With hybrid DFT (HSE06), we obtain for Al3Te2Se2 [C2/m] a density of states within about 0.2 eV of the Fermi level of 0.206 states/eV per atom.
With hybrid DFT (HSE06), we obtain for Pb4CdSnS6 [P2/m] a volume of 25.1 Å³/atom.
Calculations on InAl2BP4 [Cm] with DFT-PBEsol yield a volume of 19.1 Å³/atom.
With DFT (r2SCAN), we obtain for orthorhombic Ga2Al2AsSb3 [Pmm2] (ordered variant in Pm) a volume of 27.5 Å³/atom.